DFT-LDA predicts that Si incorporated on the P sublattice in tetragonal GaBP2 (space group P-4m2) (site fraction 1/16) has a calculated occupied-unoccupied gap of 0.000 eV.
PET-OMat-S (machine-learned potential) gives a (100) slab of monoclinic IrPt2B2 (space group C2/m) (slab thickness = 12.1 Å) a surface energy γ of 1.69 J m⁻².
SevenNet-0 (machine-learned potential) predicts that V5MnFe4 (space group P4/mmm) has an average volume per atom of 11.9 Å³ per atom.
r²SCAN gives a film with its surfaces parallel to the (10-11) planes of LaCu2P2 (~12 Å thick, indexed on the ordered crystal's axes) a D(E) averaged from about 0.2 eV below to about 0.2 eV above EF of 0.640 states/eV per atom.